First-principles data

Calculations on a (001) film of ZnInGa (film thickness ~12 Å, plane indexed on the ordered lattice, Cd replacing the outermost Ga atoms) with HSE06 hybrid DFT yield a calculated energy band gap of 0.00 eV.